Relaxed structures from a DFT study of Cr at the coincidence interface of Mo(110) with Al-terminated α-Al2O3(0001)

They can include metastable forms and reference structures, such as a clean host or a free molecule. Learned potentials proposed many of the starting structures, and made any amorphous part.

A periodic cell (Al32CrMo69O48, net moment 0.8 μB), relaxed in r2SCAN with the first 27 atoms held:
150
Lattice="6.3667 5.1451 0 -5.4572 7.7176 0 0.1768 0.0924 24.0714" pbc="T T T"
O 5.239 6.445 20.442
O 1.099 3.025 20.467
O 3.167 4.872 20.519
O 0.704 5.77 20.513
O -1.648 6.896 20.548
O 0.429 8.667 20.546
O -2.083 9.647 20.523
O 0.149 11.355 20.457
O -1.373 4.248 20.568
O 2.981 7.551 20.59
O -4.165 8.044 20.561
O 2.474 10.257 20.609
Al -0.515 2.808 21.089
Al 4.003 3.462 21.083
Al -3.272 6.664 21.111
Al 1.34 7.282 21.09
Mo -1.256 5.036 23.339
Mo 3.264 7.663 23.337
Mo 2.335 2.534 23.378
Mo 1.412 5.126 23.393
Mo -4.881 7.73 23.399
Mo 2.358 10.253 23.37
Mo 4.191 5.142 23.454
Mo -2.11 7.685 23.47
Mo -0.348 10.283 23.501
Mo 0.545 7.733 23.584
Mo -0.367 2.527 23.663
Mo 1.306 1.151 1.522
Mo 3.082 3.737 1.488
Mo -2.379 3.753 1.503
Mo 0.386 3.765 1.546
Mo -3.253 6.309 1.481
Mo -0.544 6.299 1.533
Mo 2.193 6.321 1.506
Mo -1.461 8.907 1.548
Mo 1.31 8.889 1.542
Mo 0.392 11.459 1.496
Mo 4.889 6.288 1.572
Mo -0.538 2.453 3.763
Mo 2.188 2.452 3.765
Mo -1.457 5.024 3.753
Mo 1.28 5.023 3.757
Mo 4.008 5.022 3.755
Mo -5.082 7.596 3.761
Mo -2.358 7.594 3.767
Mo 0.372 7.597 3.764
Mo 3.095 7.607 3.772
Mo -0.543 10.176 3.758
Mo 2.188 10.176 3.759
Mo 1.27 1.166 5.987
Mo -2.363 3.739 5.992
Mo 0.362 3.746 5.986
Mo 3.103 3.746 5.998
Mo -3.269 6.315 5.991
Mo -0.533 6.319 5.993
Mo 2.188 6.311 5.986
Mo 4.906 6.306 5.992
Mo -1.455 8.888 5.988
Mo 1.267 8.886 6.008
Mo 0.371 11.449 5.995
Mo -0.55 2.449 8.206
Mo 2.199 2.453 8.186
Mo -1.45 5.031 8.214
Mo 1.292 5.033 8.225
Mo 3.996 5.013 8.205
Mo -5.131 7.58 8.219
Mo -2.366 7.598 8.211
Mo 0.373 7.611 8.19
Mo 3.094 7.584 8.239
Mo -0.558 10.174 8.249
Mo 2.177 10.164 8.228
Mo 1.194 1.135 10.358
Mo -2.346 3.739 10.416
Cr 3.102 3.679 10.43
Mo 0.473 3.779 10.392
Mo 2.202 6.283 10.379
Mo -3.247 6.355 10.422
Mo -0.523 6.369 10.425
Mo 0.377 11.428 10.444
Mo 4.878 6.251 10.503
Mo -1.464 8.909 10.454
Mo 1.295 8.9 10.51
Mo 2.16 1.969 12.375
Mo -0.464 2.622 12.366
Mo -1.406 5.046 12.383
Mo 2.32 10.318 12.427
Al 2.984 7.679 12.852
Al 1.671 4.67 13.133
Al 6.079 5.127 13.159
Al -0.921 8.47 13.284
O 0.468 1.578 13.95
O 0.013 4.352 13.917
O 2.31 6.22 13.853
O 4.428 7.629 13.946
O 1.929 8.793 13.932
O 2.471 3.285 14.011
O -0.218 7.023 14.013
O -2.63 8.387 13.984
O 1.629 11.587 13.956
O 4.599 4.999 14.064
O -2.301 5.583 14.066
O -0.383 9.956 14.083
Al 4.081 3.506 14.914
Al -3.241 6.829 14.941
Al 1.282 7.358 14.963
Al -0.554 2.893 15.064
Al 3.796 6.199 15.244
Al 1.948 1.799 15.331
Al -0.844 5.689 15.288
Al 1.018 10.105 15.287
O 3.191 4.688 16.136
O 0.76 5.95 16.135
O -4.09 7.947 16.127
O 0.904 3.057 16.183
O -1.357 4.092 16.16
O 5.31 6.638 16.188
O -1.831 6.95 16.214
O 2.754 7.52 16.153
O 0.499 8.531 16.191
O -1.967 9.851 16.199
O 2.57 10.494 16.176
O 0.026 11.4 16.209
Al 1.624 4.595 17.049
Al 3.419 9.085 17.04
Al 6.159 5.223 17.051
Al -1.114 8.456 17.085
Al 4.101 3.476 17.549
Al -0.445 2.839 17.622
Al -3.181 6.684 17.579
Al 1.366 7.347 17.568
O 0.416 1.425 18.339
O 0.221 4.394 18.345
O 4.764 5.026 18.325
O 2.483 3.382 18.352
O -2.338 5.301 18.396
O 2.224 5.96 18.358
O -0.251 7.216 18.381
O 4.296 7.892 18.378
O -2.521 8.232 18.373
O 2.047 8.876 18.379
O -0.517 9.779 18.367
O 1.579 11.721 18.379
Al 1.913 1.763 19.395
Al -0.791 5.646 19.41
Al 3.762 6.284 19.382
Al 1.003 10.111 19.411
Al 1.652 4.523 19.628
Al 6.167 5.148 19.634
Al -1.102 8.386 19.675
Al 3.473 9.05 19.674

A periodic cell (Al32CrMo69O48, net moment 2.7 μB), relaxed in r2SCAN with the first 27 atoms held:
150
Lattice="6.3667 5.1451 0 -5.4572 7.7176 0 0.1768 0.0924 24.0714" pbc="T T T"
O 5.239 6.445 20.442
O 1.099 3.025 20.467
O 3.167 4.872 20.519
O 0.704 5.77 20.513
O -1.648 6.896 20.548
O 0.429 8.667 20.546
O -2.083 9.647 20.523
O 0.149 11.355 20.457
O -1.373 4.248 20.568
O 2.981 7.551 20.59
O -4.165 8.044 20.561
O 2.474 10.257 20.609
Al -0.515 2.808 21.089
Al 4.003 3.462 21.083
Al -3.272 6.664 21.111
Al 1.34 7.282 21.09
Mo -1.256 5.036 23.339
Mo 3.264 7.663 23.337
Mo 2.335 2.534 23.378
Mo 1.412 5.126 23.393
Mo -4.881 7.73 23.399
Mo 2.358 10.253 23.37
Mo 4.191 5.142 23.454
Mo -2.11 7.685 23.47
Mo -0.348 10.283 23.501
Mo 0.545 7.733 23.584
Mo -0.367 2.527 23.663
Mo 1.308 1.155 1.521
Mo 3.085 3.741 1.488
Mo -2.376 3.756 1.5
Mo 0.388 3.77 1.547
Mo -3.25 6.314 1.482
Mo -0.541 6.303 1.534
Mo 2.196 6.325 1.506
Mo -1.458 8.91 1.547
Mo 1.312 8.892 1.541
Mo 0.393 11.463 1.495
Mo 4.893 6.293 1.573
Mo -0.536 2.465 3.76
Mo 2.191 2.46 3.765
Mo -1.451 5.034 3.758
Mo 1.288 5.031 3.756
Mo 4.013 5.03 3.755
Mo -5.075 7.604 3.763
Mo -2.354 7.604 3.764
Mo 0.377 7.604 3.763
Mo 3.101 7.615 3.773
Mo -0.538 10.184 3.759
Mo 2.194 10.183 3.756
Mo 1.272 1.178 5.983
Mo -2.356 3.749 5.994
Mo 0.374 3.751 5.991
Mo 3.113 3.759 5.999
Mo -3.264 6.321 5.991
Mo -0.533 6.327 5.988
Mo 2.191 6.325 5.99
Mo 4.912 6.316 5.994
Mo -1.45 8.897 5.992
Mo 1.278 8.898 6.008
Mo 0.378 11.458 5.99
Mo -0.549 2.465 8.218
Mo 2.219 2.468 8.207
Mo -1.442 5.045 8.217
Mo 4.005 5.028 8.202
Mo 1.291 5.053 8.214
Mo -5.119 7.6 8.213
Mo -2.361 7.615 8.2
Mo 0.382 7.633 8.207
Mo 3.106 7.604 8.243
Mo -0.535 10.183 8.237
Mo 2.192 10.179 8.235
Mo 1.2 1.103 10.37
Mo 0.482 3.777 10.382
Mo 2.209 6.317 10.393
Mo -3.25 6.362 10.418
Mo -0.521 6.37 10.412
Mo 0.407 11.423 10.414
Mo 3.121 3.702 10.492
Mo -2.375 3.793 10.469
Mo 4.893 6.299 10.5
Mo -1.441 8.921 10.474
Mo 1.265 8.874 10.49
Mo 2.132 1.962 12.397
Mo -0.479 2.625 12.367
Mo -1.302 5.079 12.374
Cr 2.425 10.316 12.629
Al 2.974 7.668 12.859
Al 1.693 4.658 13.159
Al 6.082 5.116 13.165
Al -0.926 8.473 13.286
O 2.312 6.212 13.876
O 4.423 7.632 13.948
O 1.893 8.772 13.887
O 1.634 11.567 13.94
O 0.458 1.575 13.951
O 2.462 3.265 14.05
O 0.032 4.362 13.953
O -2.332 5.564 14.005
O -0.237 7.007 14.009
O -2.636 8.377 13.989
O 4.596 4.993 14.066
O -0.4 9.952 14.095
Al 4.077 3.502 14.926
Al -3.245 6.823 14.933
Al 1.272 7.356 14.958
Al -0.556 2.887 15.068
Al 3.79 6.197 15.249
Al 1.949 1.797 15.345
Al -0.841 5.674 15.284
Al 1.009 10.105 15.273
O 3.19 4.686 16.143
O 0.757 5.952 16.142
O -4.094 7.939 16.126
O 0.897 3.05 16.196
O -1.366 4.092 16.152
O 5.305 6.633 16.19
O -1.836 6.936 16.2
O 2.749 7.523 16.15
O 0.494 8.529 16.183
O -1.969 9.846 16.214
O 2.567 10.484 16.158
O 0.025 11.397 16.21
Al 3.414 9.082 17.038
Al 1.621 4.594 17.054
Al 6.155 5.218 17.053
Al -1.114 8.449 17.085
Al -0.444 2.834 17.628
Al 4.1 3.471 17.555
Al -3.184 6.681 17.575
Al 1.364 7.344 17.564
O 0.416 1.419 18.341
O 0.218 4.393 18.346
O 4.763 5.023 18.327
O 2.481 3.38 18.356
O -2.341 5.299 18.392
O 2.223 5.959 18.359
O -0.254 7.215 18.378
O 4.295 7.891 18.378
O -2.522 8.227 18.37
O 2.045 8.874 18.377
O -0.517 9.775 18.37
O 1.578 11.717 18.377
Al 1.913 1.761 19.396
Al -0.793 5.645 19.411
Al 3.761 6.283 19.383
Al 1.003 10.11 19.412
Al 1.651 4.523 19.63
Al 6.167 5.148 19.635
Al -1.102 8.385 19.675
Al 3.473 9.05 19.674

A slab (Al32CrMo69O48, net moment 0.3 μB), relaxed in r2SCAN with the first 27 atoms held:
150
Lattice="6.3667 5.1451 0 -5.4572 7.7176 0 0 0 35.6" pbc="T T F"
O 1.099 3.025 13.116
O 5.239 6.445 13.091
O 0.149 11.355 13.106
O -1.373 4.248 13.217
O 3.167 4.872 13.168
O 0.704 5.77 13.162
O -1.648 6.896 13.197
O 2.981 7.551 13.239
O -4.165 8.044 13.21
O 0.429 8.667 13.195
O -2.083 9.647 13.171
O 2.474 10.257 13.258
Al -0.515 2.808 13.738
Al 4.003 3.462 13.732
Al 1.34 7.282 13.739
Al -3.272 6.664 13.76
Mo 2.335 2.534 16.026
Mo -1.256 5.036 15.988
Mo 1.412 5.126 16.042
Mo -4.881 7.73 16.048
Mo 3.264 7.663 15.986
Mo 2.358 10.253 16.019
Mo 4.191 5.142 16.103
Mo -2.11 7.685 16.119
Mo 0.545 7.733 16.233
Mo -0.348 10.283 16.15
Mo -0.367 2.527 16.312
Al 1.685 4.624 6.51
Al 6.235 5.263 6.5
Al -1.048 8.481 6.503
Al 3.499 9.127 6.514
O 2.569 3.195 6.646
O 0.497 1.675 6.664
O 0.028 4.401 6.686
O 4.578 5.042 6.675
O -2.232 5.535 6.676
O 2.314 6.181 6.669
O -0.164 7.057 6.665
O 4.385 7.702 6.652
O -2.702 8.254 6.683
O 1.844 8.899 6.693
O -0.41 10.032 6.669
O 1.659 11.553 6.659
Al 4.071 3.538 7.548
Al -0.478 2.894 7.553
Al -3.207 6.753 7.563
Al 1.34 7.395 7.565
Al 1.954 1.799 7.814
Al -0.776 5.657 7.825
Al 3.773 6.303 7.813
Al 1.044 10.157 7.826
O 0.932 3.06 8.835
O -1.36 4.055 8.811
O 3.187 4.698 8.788
O 0.764 5.971 8.831
O 5.309 6.617 8.82
O -4.088 7.906 8.801
O 0.462 8.551 8.822
O -1.965 9.823 8.826
O 2.582 10.464 8.842
O 0.022 11.415 8.839
O -1.8 6.913 8.855
O 2.75 7.563 8.852
Al 1.613 4.587 9.694
Al 6.155 5.235 9.693
Al -1.126 8.442 9.715
Al 3.43 9.085 9.72
Al -0.458 2.836 10.157
Al 4.092 3.468 10.153
Al -3.196 6.685 10.169
Al 1.35 7.338 10.168
O 0.399 1.43 10.992
O 2.493 3.373 11.015
O 0.218 4.382 11.002
O 4.761 5.015 10.982
O 2.218 5.961 11.027
O -0.249 7.217 11.049
O 4.309 7.889 11.043
O -2.524 8.224 11.027
O -0.529 9.782 11.023
O 1.581 11.708 11.044
O -2.349 5.306 11.06
O 2.038 8.868 11.052
Al 1.915 1.779 11.99
Al -0.788 5.644 12.014
Al 3.77 6.29 11.987
Al 1.005 10.122 12.015
Al 1.652 4.528 12.254
Al 6.171 5.154 12.259
Al -1.102 8.386 12.297
Al 3.473 9.05 12.307
Mo 1.485 1.242 18.244
Mo -2.202 3.845 18.223
Mo 3.261 3.83 18.207
Mo -3.073 6.401 18.201
Mo 2.372 6.409 18.222
Mo 0.568 11.551 18.216
Mo 0.563 3.858 18.265
Mo -0.365 6.395 18.254
Mo 5.072 6.384 18.285
Mo -1.286 9 18.265
Mo 1.489 8.98 18.257
Mo -0.358 2.549 20.476
Mo 2.368 2.546 20.482
Mo -1.273 5.12 20.473
Mo 1.462 5.114 20.473
Mo 4.19 5.115 20.478
Mo -4.896 7.691 20.474
Mo -2.177 7.689 20.484
Mo 0.552 7.685 20.476
Mo 3.278 7.699 20.487
Mo -0.361 10.264 20.473
Mo 2.37 10.273 20.476
Mo 1.453 1.253 22.703
Mo -2.175 3.827 22.696
Mo 0.55 3.837 22.707
Mo 3.283 3.836 22.703
Mo -3.084 6.398 22.699
Mo -0.357 6.413 22.703
Mo 2.363 6.408 22.711
Mo 5.099 6.397 22.706
Mo -1.27 8.983 22.705
Mo 1.459 8.981 22.723
Mo 0.555 11.543 22.712
Mo 2.37 2.546 24.938
Mo -0.363 2.553 24.929
Mo -1.272 5.135 24.935
Mo 1.472 5.144 24.936
Mo 4.188 5.112 24.906
Mo -4.907 7.658 24.936
Mo -2.177 7.686 24.942
Mo 0.551 7.721 24.938
Mo 3.279 7.67 24.927
Mo 2.376 10.242 24.937
Mo -0.36 10.285 24.941
Mo 3.261 3.795 27.13
Mo -2.215 3.886 27.147
Mo 2.384 6.419 27.055
Mo 5.109 6.427 27.11
Cr -3.108 6.464 27.12
Mo 1.459 8.997 27.078
Mo 0.555 11.537 27.063
Mo 1.422 1.233 27.159
Mo 0.561 3.862 27.186
Mo -0.352 6.376 27.187
Mo -1.263 8.915 27.171
Mo -2.367 7.565 28.984
Mo 2.267 2.456 29.075
Mo -0.314 2.603 29.077
Mo -1.35 5.087 29.052

A slab (Al32Mo70O48), relaxed in r2SCAN with the first 27 atoms held:
150
Lattice="6.3667 5.1451 0 -5.4572 7.7176 0 0 0 35.6" pbc="T T F"
O 1.099 3.025 13.116
O 5.239 6.445 13.091
O 0.149 11.355 13.106
O -1.373 4.248 13.217
O 3.167 4.872 13.168
O 0.704 5.77 13.162
O -1.648 6.896 13.197
O 2.981 7.551 13.239
O -4.165 8.044 13.21
O 0.429 8.667 13.195
O -2.083 9.647 13.171
O 2.474 10.257 13.258
Al -0.515 2.808 13.738
Al 4.003 3.462 13.732
Al 1.34 7.282 13.739
Al -3.272 6.664 13.76
Mo 2.335 2.534 16.026
Mo -1.256 5.036 15.988
Mo 1.412 5.126 16.042
Mo -4.881 7.73 16.048
Mo 3.264 7.663 15.986
Mo 2.358 10.253 16.019
Mo 4.191 5.142 16.103
Mo -2.11 7.685 16.119
Mo 0.545 7.733 16.233
Mo -0.348 10.283 16.15
Mo -0.367 2.527 16.312
Al 1.685 4.624 6.51
Al 6.235 5.263 6.5
Al -1.048 8.481 6.503
Al 3.499 9.127 6.514
O 2.569 3.195 6.646
O 0.497 1.674 6.664
O 0.028 4.401 6.686
O 4.578 5.042 6.676
O -2.232 5.535 6.676
O 2.314 6.181 6.669
O -0.164 7.057 6.665
O 4.385 7.702 6.653
O -2.702 8.254 6.683
O 1.844 8.899 6.694
O -0.41 10.032 6.669
O 1.659 11.553 6.659
Al 4.071 3.538 7.548
Al -0.478 2.894 7.553
Al -3.207 6.753 7.563
Al 1.34 7.395 7.566
Al 1.954 1.799 7.814
Al -0.776 5.657 7.825
Al 3.773 6.303 7.813
Al 1.044 10.157 7.826
O 0.932 3.06 8.835
O -1.36 4.055 8.811
O 3.187 4.698 8.789
O 0.764 5.971 8.831
O 5.309 6.617 8.82
O -4.088 7.906 8.801
O 0.462 8.55 8.822
O -1.965 9.823 8.826
O 2.582 10.464 8.842
O 0.022 11.415 8.839
O -1.801 6.912 8.856
O 2.75 7.563 8.853
Al 1.613 4.587 9.694
Al 6.155 5.235 9.693
Al -1.126 8.442 9.715
Al 3.43 9.084 9.72
Al -0.458 2.836 10.157
Al 4.092 3.468 10.153
Al -3.196 6.685 10.169
Al 1.35 7.338 10.168
O 0.399 1.43 10.992
O 2.493 3.373 11.015
O 0.218 4.381 11.002
O 4.761 5.015 10.982
O 2.218 5.961 11.027
O -0.249 7.217 11.05
O 4.309 7.889 11.043
O -2.524 8.224 11.027
O -0.529 9.782 11.023
O 1.581 11.708 11.044
O -2.349 5.306 11.06
O 2.038 8.868 11.052
Al 1.915 1.78 11.989
Al -0.788 5.644 12.014
Al 3.77 6.29 11.987
Al 1.005 10.122 12.015
Al 1.652 4.528 12.254
Al 6.171 5.154 12.259
Al -1.102 8.386 12.297
Al 3.473 9.05 12.307
Mo 1.487 1.242 18.242
Mo -2.199 3.845 18.224
Mo 3.262 3.831 18.205
Mo -3.074 6.401 18.2
Mo 2.373 6.409 18.225
Mo 0.57 11.549 18.218
Mo 0.565 3.854 18.264
Mo -0.364 6.392 18.251
Mo 5.073 6.381 18.287
Mo -1.282 8.999 18.266
Mo 1.493 8.979 18.256
Mo -0.353 2.546 20.478
Mo 2.375 2.543 20.484
Mo -1.273 5.116 20.468
Mo 1.465 5.114 20.475
Mo 4.192 5.114 20.476
Mo -4.894 7.689 20.479
Mo -2.172 7.686 20.485
Mo 0.556 7.689 20.484
Mo 3.281 7.695 20.485
Mo -0.357 10.267 20.466
Mo 2.373 10.269 20.476
Mo 1.458 1.252 22.702
Mo -2.173 3.825 22.701
Mo 0.554 3.835 22.703
Mo 3.295 3.831 22.709
Mo -3.076 6.405 22.704
Mo -0.347 6.409 22.704
Mo 2.374 6.4 22.699
Mo 5.1 6.395 22.706
Mo -1.275 8.98 22.715
Mo 1.456 8.978 22.714
Mo 0.567 11.54 22.712
Mo -0.348 2.543 24.926
Mo 2.369 2.549 24.942
Mo -1.267 5.115 24.925
Mo 1.48 5.138 24.938
Mo 4.198 5.11 24.904
Mo -4.912 7.672 24.933
Mo -2.159 7.703 24.933
Mo 0.554 7.691 24.904
Mo 3.272 7.665 24.94
Mo 2.383 10.255 24.939
Mo -0.353 10.262 24.966
Mo 3.266 3.813 27.146
Mo -0.386 6.395 27.122
Mo 2.375 6.401 27.069
Mo 5.14 6.408 27.121
Mo -1.259 8.956 27.126
Mo 1.488 8.987 27.147
Mo 0.554 11.56 27.122
Mo 1.493 1.254 27.184
Mo -2.172 3.802 27.172
Mo 0.56 3.853 27.173
Mo -3.106 6.402 27.184
Mo -0.299 2.599 29.093
Mo 2.25 2.562 29.05
Mo -1.314 5.057 29.093
Mo 2.506 10.238 29.05

A slab (Al32CrMo69O48, net moment 3.3 μB), relaxed in r2SCAN with the first 27 atoms held:
150
Lattice="6.3667 5.1451 0 -5.4572 7.7176 0 0 0 35.6" pbc="T T F"
O 1.099 3.025 13.116
O 5.239 6.445 13.091
O 0.149 11.355 13.106
O -1.373 4.248 13.217
O 3.167 4.872 13.168
O 0.704 5.77 13.162
O -1.648 6.896 13.197
O 2.981 7.551 13.239
O -4.165 8.044 13.21
O 0.429 8.667 13.195
O -2.083 9.647 13.171
O 2.474 10.257 13.258
Al -0.515 2.808 13.738
Al 4.003 3.462 13.732
Al 1.34 7.282 13.739
Al -3.272 6.664 13.76
Mo 2.335 2.534 16.026
Mo -1.256 5.036 15.988
Mo 1.412 5.126 16.042
Mo -4.881 7.73 16.048
Mo 3.264 7.663 15.986
Mo 2.358 10.253 16.019
Mo 4.191 5.142 16.103
Mo -2.11 7.685 16.119
Mo 0.545 7.733 16.233
Mo -0.348 10.283 16.15
Mo -0.367 2.527 16.312
Al 1.685 4.624 6.51
Al 6.235 5.263 6.5
Al -1.048 8.481 6.503
Al 3.499 9.127 6.514
O 2.569 3.195 6.646
O 0.497 1.675 6.664
O 0.028 4.401 6.686
O 4.578 5.042 6.675
O -2.232 5.535 6.676
O 2.314 6.181 6.669
O -0.164 7.057 6.665
O 4.385 7.702 6.652
O -2.702 8.254 6.683
O 1.844 8.899 6.693
O -0.41 10.032 6.669
O 1.659 11.553 6.659
Al 4.071 3.538 7.548
Al -0.478 2.894 7.553
Al -3.207 6.753 7.562
Al 1.34 7.395 7.565
Al 1.954 1.799 7.814
Al -0.776 5.657 7.825
Al 3.773 6.303 7.813
Al 1.044 10.157 7.826
O 0.932 3.06 8.835
O -1.36 4.055 8.811
O 3.187 4.698 8.788
O 0.764 5.971 8.831
O 5.309 6.617 8.82
O -4.088 7.906 8.801
O 0.462 8.551 8.822
O -1.965 9.823 8.826
O 2.582 10.464 8.842
O 0.022 11.415 8.839
O -1.8 6.913 8.855
O 2.75 7.563 8.852
Al 1.613 4.587 9.694
Al 6.155 5.235 9.693
Al -1.126 8.442 9.715
Al 3.43 9.084 9.72
Al -0.458 2.836 10.157
Al 4.092 3.468 10.153
Al -3.196 6.685 10.169
Al 1.35 7.338 10.168
O 0.399 1.43 10.992
O 2.493 3.373 11.015
O 0.218 4.381 11.002
O 4.761 5.015 10.982
O 2.218 5.961 11.027
O -0.249 7.217 11.05
O 4.309 7.889 11.043
O -2.524 8.224 11.027
O -0.529 9.782 11.023
O 1.581 11.708 11.044
O -2.349 5.306 11.06
O 2.038 8.868 11.052
Al 1.914 1.779 11.99
Al -0.788 5.644 12.014
Al 3.77 6.29 11.987
Al 1.005 10.122 12.015
Al 1.652 4.527 12.254
Al 6.171 5.154 12.259
Al -1.102 8.386 12.297
Al 3.473 9.05 12.307
Mo 1.487 1.244 18.241
Mo -2.201 3.844 18.223
Mo 3.262 3.831 18.206
Mo -3.073 6.402 18.201
Mo 2.373 6.41 18.224
Mo 0.57 11.551 18.216
Mo 0.564 3.857 18.265
Mo -0.365 6.392 18.252
Mo 5.074 6.383 18.287
Mo -1.282 9.001 18.266
Mo 1.491 8.98 18.256
Mo -0.355 2.549 20.477
Mo 2.371 2.545 20.482
Mo -1.272 5.121 20.473
Mo 1.464 5.116 20.473
Mo 4.19 5.115 20.477
Mo -4.896 7.688 20.48
Mo -2.176 7.688 20.481
Mo 0.556 7.69 20.48
Mo 3.281 7.699 20.486
Mo -0.36 10.265 20.469
Mo 2.373 10.271 20.474
Mo 1.459 1.255 22.706
Mo -2.176 3.827 22.703
Mo 0.554 3.835 22.704
Mo 3.292 3.837 22.704
Mo -3.08 6.402 22.707
Mo -0.358 6.407 22.7
Mo 2.369 6.407 22.707
Mo 5.099 6.398 22.706
Mo -1.27 8.984 22.708
Mo 1.456 8.982 22.717
Mo 0.566 11.546 22.709
Mo -0.355 2.547 24.935
Mo 2.374 2.544 24.933
Mo -1.269 5.115 24.93
Mo 1.477 5.143 24.929
Mo 4.203 5.114 24.909
Mo -4.917 7.673 24.929
Mo -2.171 7.694 24.943
Mo 0.546 7.701 24.914
Mo 3.279 7.671 24.942
Mo -0.366 10.273 24.949
Mo 2.379 10.26 24.943
Mo 3.27 3.826 27.13
Mo -0.375 6.372 27.135
Mo 2.375 6.424 27.07
Mo 5.139 6.428 27.119
Mo 1.401 8.94 27.069
Mo 0.596 11.542 27.117
Mo 1.504 1.24 27.186
Mo -2.201 3.843 27.208
Mo 0.576 3.848 27.155
Mo -3.096 6.418 27.168
Mo -1.274 8.958 27.153
Mo 2.293 2.582 29.032
Mo -0.297 2.635 29.086
Mo -1.159 5.044 29.082
Cr 2.392 10.11 29.182

A slab (Al32CrMo69O48), relaxed in r2SCAN with the first 27 atoms held:
150
Lattice="6.3667 5.1451 0 -5.4572 7.7176 0 0 0 35.6" pbc="T T F"
O 1.099 3.025 13.116
O 5.239 6.445 13.091
O 0.149 11.355 13.106
O -1.373 4.248 13.217
O 3.167 4.872 13.168
O 0.704 5.77 13.162
O -1.648 6.896 13.197
O 2.981 7.551 13.239
O -4.165 8.044 13.21
O 0.429 8.667 13.195
O -2.083 9.647 13.171
O 2.474 10.257 13.258
Al -0.515 2.808 13.738
Al 4.003 3.462 13.732
Al 1.34 7.282 13.739
Al -3.272 6.664 13.76
Mo 2.335 2.534 16.026
Mo -1.256 5.036 15.988
Mo 1.412 5.126 16.042
Mo -4.881 7.73 16.048
Mo 3.264 7.663 15.986
Mo 2.358 10.253 16.019
Mo 4.191 5.142 16.103
Mo -2.11 7.685 16.119
Mo 0.545 7.733 16.233
Mo -0.348 10.283 16.15
Mo -0.367 2.527 16.312
Al 1.685 4.624 6.51
Al 6.235 5.263 6.5
Al -1.048 8.481 6.503
Al 3.499 9.127 6.514
O 2.569 3.195 6.646
O 0.497 1.675 6.664
O 0.028 4.401 6.686
O 4.578 5.042 6.675
O -2.232 5.535 6.676
O 2.314 6.181 6.669
O -0.164 7.057 6.665
O 4.385 7.702 6.652
O -2.702 8.254 6.683
O 1.844 8.899 6.694
O -0.41 10.033 6.669
O 1.659 11.553 6.659
Al 4.071 3.538 7.548
Al -0.478 2.894 7.553
Al -3.207 6.753 7.563
Al 1.34 7.395 7.565
Al 1.954 1.799 7.814
Al -0.776 5.657 7.825
Al 3.773 6.303 7.813
Al 1.044 10.157 7.826
O 0.932 3.06 8.835
O -1.36 4.055 8.811
O 3.187 4.698 8.788
O 0.764 5.971 8.831
O 5.309 6.617 8.82
O -4.088 7.906 8.801
O 0.462 8.551 8.822
O -1.965 9.823 8.826
O 2.582 10.464 8.842
O 0.022 11.415 8.839
O -1.8 6.913 8.855
O 2.75 7.563 8.852
Al 1.613 4.588 9.694
Al 6.155 5.235 9.693
Al -1.127 8.442 9.715
Al 3.43 9.085 9.72
Al -0.458 2.836 10.157
Al 4.092 3.468 10.153
Al -3.196 6.685 10.169
Al 1.35 7.338 10.168
O 0.399 1.43 10.992
O 2.493 3.373 11.015
O 0.218 4.382 11.002
O 4.761 5.015 10.982
O 2.218 5.961 11.027
O -0.249 7.217 11.05
O 4.309 7.889 11.043
O -2.524 8.224 11.027
O -0.529 9.782 11.023
O 1.581 11.708 11.044
O -2.349 5.306 11.06
O 2.038 8.868 11.052
Al 1.915 1.78 11.99
Al -0.788 5.644 12.014
Al 3.77 6.29 11.987
Al 1.005 10.122 12.015
Al 1.652 4.527 12.254
Al 6.171 5.154 12.259
Al -1.102 8.386 12.297
Al 3.473 9.05 12.307
Mo 1.486 1.243 18.243
Mo -2.201 3.845 18.224
Mo 3.261 3.832 18.205
Mo -3.075 6.401 18.199
Mo 2.371 6.41 18.225
Mo 0.568 11.549 18.218
Mo 0.563 3.854 18.265
Mo -0.366 6.392 18.251
Mo 5.072 6.382 18.286
Mo -1.284 8.999 18.266
Mo 1.491 8.98 18.256
Mo -0.357 2.548 20.478
Mo 2.372 2.544 20.483
Mo -1.276 5.119 20.468
Mo 1.462 5.116 20.474
Mo 4.189 5.116 20.476
Mo -4.897 7.69 20.48
Mo -2.174 7.687 20.486
Mo 0.553 7.69 20.484
Mo 3.28 7.697 20.487
Mo -0.359 10.268 20.465
Mo 2.371 10.269 20.477
Mo 1.451 1.254 22.701
Mo -2.179 3.828 22.705
Mo 0.548 3.837 22.7
Mo 3.29 3.834 22.701
Mo -3.08 6.408 22.709
Mo -0.349 6.41 22.704
Mo 2.368 6.405 22.698
Mo 5.098 6.398 22.709
Mo -1.276 8.981 22.713
Mo 1.451 8.979 22.717
Mo 0.566 11.543 22.709
Mo -0.359 2.546 24.932
Mo 2.366 2.548 24.923
Mo -1.274 5.116 24.932
Mo 1.481 5.134 24.933
Mo 4.197 5.117 24.891
Mo -2.163 7.702 24.923
Mo 0.546 7.692 24.912
Mo 3.263 7.659 24.943
Mo 2.372 10.259 24.942
Mo -4.916 7.678 24.951
Mo -0.359 10.273 24.957
Cr 3.276 3.819 26.969
Mo -0.391 6.38 27.111
Mo 2.379 6.352 27.069
Mo 5.128 6.425 27.133
Mo -1.286 8.981 27.133
Mo 1.471 8.989 27.14
Mo 0.508 11.575 27.125
Mo 1.529 1.306 27.17
Mo -2.199 3.795 27.175
Mo 0.573 3.852 27.183
Mo -3.124 6.419 27.181
Mo 2.558 2.843 28.821
Mo 2.459 10.247 29.028
Mo -0.326 2.664 29.072
Mo -1.318 5.036 29.086
